| Compound | System | Functional | Remark | Result |
|---|---|---|---|---|
| hydroxylated (0001) surface of α-Al2O3 with a bridging OH density of 15.3 nm⁻² | Cl atom (in HCl, which has no bond to the surface; bonded to H; accepting an H bond from O, donating an H bond to O) of reacted PCl3 (split into Cl2P (on O) and HCl (with H from the slab, with no bond to the surface)), coverage 0.73 per nm² | r2SCAN on r2SCAN+rVV10 geometries | other products may be lower | ground-state q_Bader(Cl) -0.56 e; final-state Bader charge of Cl, including the core-hole charge 0.15 e; Bader electron gain ΔN of the adsorbate in response to core ionization (overestimates the transferred charge) 0.17 |
| SiO2 (amorphous, 4.1 surface OH per nm²) | Cl atom (in Cl3Si2; bonded to Si; one of 3 alike) of the adsorbed product of the step O-H* + (O)2Si(SiCl3)Cl* → (O)3Si(SiCl3)* + HCl (earlier: Si2Cl6 binds at O-H and loses Cl as HCl, then the grafted group loses Cl as HCl to another O-H; SiCl3 = trichlorosilyl), coverage 0.69 per nm² | r2SCAN on r2SCAN+rVV10 geometries | one small patch, and a learned potential made the glass; the surface is metastable, as it has a lower form; the product may have lower forms | ground-state q_Bader(Cl) -0.73 e; final-state Bader charge of Cl, including the core-hole charge 0.03 e; Bader electron gain ΔN of the adsorbate in response to core ionization (overestimates the transferred charge) 0.10 |
| Si(100)-(2×1):H,OH with one of each on every dimer and all OH along the same edge of the row | Cl atom (bonded to Al; one of 3 alike) of intact adsorbed AlCl3, coverage 0.85 per nm² | r2SCAN on r2SCAN+rVV10 geometries | - | ground-state q_Bader(Cl) -0.81 e; final-state Bader charge of Cl, including the core-hole charge 0.00 e; Bader electron gain ΔN of the adsorbate in response to core ionization (overestimates the transferred charge) 0.09; range of initial-state Cl 2p3/2 core-level shifts among like atoms (max − min) 0.31 eV |
| HfO2 (amorphous, 6.7 surface OH per nm²) | Cl atom (bonded to Mo; one of 2 alike) of intact adsorbed MoOCl4, coverage 0.84 per nm² | r2SCAN on r2SCAN+rVV10 geometries | one small patch, and a learned potential made the glass; at best metastable, as a reacted form is lower; a bond of the surface opens; less sure, as electrons probably drifted into a level that the hole pulls down | final-state Bader charge of Cl, including the core-hole charge 0.10 e; Bader electron gain ΔN of the adsorbate in response to core ionization (overestimates the transferred charge) 0.29 |